amorphous HfO2 with 6.7 OH/nm², HfCl4 adsorbed on a full inhibitor layer of pinacolborane (bound by HBpin + H* → BC6H12O2* + H2; 3.3 per nm²), in-plane cell area 1.19 nm² | transition-state theory on r2SCAN+rVV10 (remark: not checked against measurements; one patch of a glass that a learned potential made; with estimated vibrations) | 150 °C rate constant for desorption as the intact molecule, as log10(k/s⁻¹) 12.6
methylated amorphous SiO2 with 2.8 Si-CH3/nm² and 1.4 OH/nm² (model of SiOCH), tricarbonyl(trimethylenemethane)ruthenium adsorbed on a full inhibitor layer of 1,3-diisopropylimidazol-2-ylidene (bound by IiPr + H* → C9H17N2*; 0.7 per nm²), in-plane cell area 1.45 nm² | transition-state theory on ωB97M-V//r2SCAN+rVV10 (remark: not checked against measurements; one patch of a glass that a learned potential made; the slab may have a lower form; with estimated vibrations) | 150 °C rate constant for desorption as the intact molecule, as log10(k/s⁻¹) 11.7 | 250 °C rate constant for desorption as the intact molecule, as log10(k/s⁻¹) 12.8